Computed values

Formula, Space group, System, Functional, Remark, E_f [eV]
YNi11Si, C2/m, "neutral Ni vacancy (next to 8 Ni and 2 Si), 26-atom cell, from the pure elements", HSE06, doubtful: it includes the strain energy of another functional's geometry, 1.23
orthorhombic PdTl2ClBr3, "Amm2, orthorhombic", "neutral vacant Tl site, pure-element reservoirs, 28-atom supercell", HSE06, doubtful: it includes the strain energy of another functional's geometry, 2.78
tetragonal Pd2Pt5Sc, "I4/mmm, tetragonal", "neutral vacant Sc site, pure-element reservoirs, 32-atom supercell", r2SCAN+SOC, doubtful: it includes the strain energy of another functional's geometry, 5.15
SrAgCrSe3, P21/m, "neutral Cr vacancy, 24-atom cell, from the pure elements", PBEsol, -, 2.10
tetragonal InPd5Ge, "P4/mmm, tetragonal", "neutral vacant Ge site, pure-element reservoirs, 28-atom supercell", HSE06, doubtful: it includes the strain energy of another functional's geometry, 3.87
monoclinic Al5Cu7Zr, "C2, monoclinic", "neutral vacant Cu site (site 1 of 3), pure-element reservoirs, 26-atom supercell", PET-OMAD-S (machine-learned potential), -, 1.36
rhombohedral strontium hafnate, "R-3c, rhombohedral", "neutral vacant Sr site, pure-element reservoirs, 30-atom supercell", r2SCAN, doubtful: the cell's symmetry or starting geometry may have kept it from a lower structure, 9.78
monoclinic Al7Ag2La2Sr, "C2/m, monoclinic", "neutral La antisite on the Ag site, pure-element reservoirs, 36-atom supercell", HSE06, doubtful: it includes the strain energy of another functional's geometry, 1.70
monoclinic ZnBa2O2Cl2, "C2/m, monoclinic", "neutral vacant Zn site, pure-element reservoirs, 28-atom supercell", r2SCAN+rVV10, -, 5.37
orthorhombic Zn6Pt5, "Immm, orthorhombic", "neutral Pt antisite on the Zn site (12-fold site), 33-atom cell, Zn-rich growth conditions", PBEsol, -, 2.20
Sc3ZrGa12, P4/mmm, "neutral Ga vacancy (site 3 of 5), 32-atom cell, from the pure elements", SOGGA, doubtful: it includes the strain energy of another functional's geometry, 1.12
orthorhombic SnZnCu2Se2Te2, "Fmm2, orthorhombic", "neutral vacant Se site, pure-element reservoirs, 32-atom supercell", HSE06, doubtful: it includes the strain energy of another functional's geometry, 1.86
rhombohedral MoHf2Ti2C5, "R-3m, rhombohedral", "neutral vacant Hf site, pure-element reservoirs, 40-atom supercell", PBEsol, -, 7.55
Ti3TaAl2N2, P3m1, "neutral Al vacancy (next to 6 Al and 6 Ti), 32-atom cell, from the pure elements", PET-OMat-S (machine-learned potential), -, 2.79
orthorhombic Rh5Sc6Ge, "Immm, orthorhombic", "neutral vacant Rh site (site 3 of 3), pure-element reservoirs, 24-atom supercell", HSE06, doubtful: it includes the strain energy of another functional's geometry, 2.39
orthorhombic ZrAgScS4, "Imma, orthorhombic", "neutral vacant S site (next to 1 Ag, 1 Sc and 2 Zr), pure-element reservoirs, 28-atom supercell", r2SCAN+rVV10, doubtful: it includes the strain energy of another functional's geometry, 3.74
tetragonal IrMoV14, "P4/mmm, tetragonal", "neutral vacant vanadium site (site 1 of 5), pure-element reservoirs, 32-atom supercell", PBEsol, -, 3.22
monoclinic Y2SrTe4, "P2/m, monoclinic", "neutral interstitial H atom, pure-element reservoirs, 28-atom supercell", SCAN, doubtful: it includes the strain energy of another functional's geometry, 1.66
PdNi2Si2, P4/mbm, "neutral Si vacancy, 30-atom cell, from the pure elements", LDA, doubtful: it includes the strain energy of another functional's geometry, 1.85
orthorhombic Mo3WS6Se2, "Imm2, orthorhombic", "neutral vacant S site (site 2 of 3), pure-element reservoirs, 24-atom supercell", HSE06, doubtful: it includes the strain energy of another functional's geometry, 3.08
orthorhombic CoW3B3, "Cmcm, orthorhombic", "neutral vacant B site (9-fold site), pure-element reservoirs, 42-atom supercell", BEEF-vdW, doubtful: it includes the strain energy of another functional's geometry, 1.33
monoclinic Cd5PbS2Se4, "Cm, monoclinic", "neutral native Pb interstitial, pure-element reservoirs, 36-atom supercell", SG4, doubtful: it includes the strain energy of another functional's geometry, 1.45
rhombohedral GaBSb2, "R3m, rhombohedral", "neutral vacant Sb site (next to 1 B and 3 Ga), pure-element reservoirs, 28-atom supercell", PBEsol, -, 0.98
Ba2AgZn3Sn4, P-4m2, "neutral Sn-on-Zn antisite (4-fold site), 30-atom cell, from the pure elements", SevenNet-0 (machine-learned potential), -, -0.02